RPBE predicts that AlTaO$_{4}$(010) in #15 (10.0-Å-thick slab) (remark: doubtful: it includes the strain energy of another functional's geometry) has a surface energy of 1.11 J/m2.
PBEsol predicts that ZrTiSi$_{2}$O$_{8}$ in #6 (remark: doubtful: the cell and its end members may not have kept one structure) has a TiSiO$_{4}$–ZrSiO$_{4}$ mixing energy (Pmc21 endmembers as reference) of 21.51 meV atom⁻¹.